DFT results

Calculations on Nb2WCrN4 in Amm2 (+1% (001) biaxial strain) with DFT-PBE yield a N(E) within ~0.2 eV of E_F of 0.368 states/eV per atom, a degree of spin polarisation around E_F of 67.57 % and a largest single-site spin moment (m_max) of 1.709 Bohr magnetons.
Calculations on 1T-TiSSe with optB88-vdW yield a stiffness matrix element C13 of 12.75 GPa, a stiffness matrix element C33 of 41.99 GPa, a stiffness matrix element C44 of 12.12 GPa and a Poisson's ratio (Voigt–Reuss–Hill average) of 0.235.